Computed values

Q: What does BEEF-vdW give for a neutral vacancy on the Ge sublattice (VGe) (site 2 of 7) in Ge7Si4C3 in R3m, No. 160 (supercell of 42 atoms)?
A: The DOS near EF (about ±0.4 eV) is 0.132 states/eV per atom.

Q: What does DFT-LDA give for orthorhombic calcium metagermanate perovskite (remark: doubtful: it includes the strain energy of another functional's geometry)?
A: The formation energy per atom is -2.70 eV per atom.
Experimentally, CaGeO3 (triclinic, P-1) has a formation enthalpy of -1285.3 kJ/mol (298 K).

Q: What does EAM (force field) give for Mo2Ni in I4/mcm (remark: without LO-TO splitting)?
A: The highest Γ-point phonon frequency is 342 cm^-1.

Task: estimate the r2SCAN+D3(BJ)-ATM result for rhombohedral LaCuO3.
Answer: DOS near EF (about ±0.4 eV) 0.235 states/eV per atom